compound; system; functional; remark; result
germanium; Bi–Bi complex (Bi_Ge–Bi_Ge), at the measured lattice, charge 0, atom: Ge with 3 Ge at 2.42 to 2.48 Å and 1 Bi at 2.66 Å, 2.7 Å from the defect; HSE06 ΔSCF on r2SCAN geometries; "such values missed their lab check; one k-point can split like atoms by about 0.3 eV"; binding-energy shift of the Ge 2p photoemission peak from its position in the defect-free material -0.21 eV
(110)Ge/GeO2 structure; "Ge atom (bonded to 3 Ge at 2.48 to 2.50 Å; 0.0 Å from the defect's centre; 0.5 Å into the Ge from the interface) at a Ge dangling bond (backed by three Ge) (charge -1; 0.5 Å into the Ge from the interface) in a stack"; HSE06 ΔSCF; "atoms' shifts narrowly missed their lab check; one small model of the interface"; Ge 2p core-level shift (CLS) referenced to the same atom in the defect-free cell -1.03 eV